| Compound | Symmetry | System | Method | Remark | Formation energy above that of the most favorable Sb site, at the Co-rich extreme where the formation energy of a native defect falls to zero [eV] | Formation energy above that of the most favorable Sb site, at the Si-rich extreme where the formation energy of a native defect falls to zero [eV] | Formation energy relative to the most stable Sb site, at the midpoint of the chemical potential range [eV] |
|---|---|---|---|---|---|---|---|
| CoSi | P2_13 | Sb_Si | DFT (PBEsol) | not checked against measurements | 0.00 | 0.00 | 0.00 |